Calculated properties

Crystal; Case; Method; Remark; Result
unsupported (100) nanosheet comprising 6 cationic layers of c-HfO₂ (Fm-3m); symmetry-restricted, without adsorbates; r²SCAN+rVV10; "not checked against measurements; keeps its phase only while its symmetry is held"; "mean bond length in cation layer 1 (counted from the surface, mean of both faces) 2.050 Å; mean bond length in cation layer 2 (counted from the surface, mean of both faces) 2.176 Å; mean bond length in cation layer 3 (counted from the surface, mean of both faces) 2.178 Å"
a free-standing (111) film of 5 cation layers cut from monoclinic (P21/c) Hf0.5Zr0.5O2; Hf and Zr in alternate planes, with 4 × (O added as a peroxide) on each face per 49 Å² cell; r²SCAN+rVV10; not checked against measurements; "mean bond length in cation layer 1 (counted from the face with the higher vacuum level) 2.142 Å; mean bond length in cation layer 2 (counted from the face with the higher vacuum level) 2.130 Å; mean bond length in cation layer 3 (counted from the face with the higher vacuum level) 2.131 Å; mean bond length in cation layer 4 (counted from the face with the higher vacuum level) 2.128 Å; mean bond length in cation layer 5 (counted from the face with the higher vacuum level) 2.153 Å"
T-phase (P42/nmc) ZrO₂ (100) film with 8 layers of metal ions and vacuum on both sides; planes indexed in a 3.6 Å × 3.6 Å × 5.2 Å cell, 3 O → 2 N exchanges at a coverage of 1 per 37 Å² cell on each face; r²SCAN+rVV10; "not checked against measurements; it may have no barrier to the lower form; only metastable"; "mean bond length in cation layer 1 (counted from the surface, mean of both faces) 2.065 Å; mean bond length in cation layer 2 (counted from the surface, mean of both faces) 2.135 Å; mean bond length in cation layer 3 (counted from the surface, mean of both faces) 2.189 Å; mean bond length in cation layer 4 (counted from the surface, mean of both faces) 2.160 Å"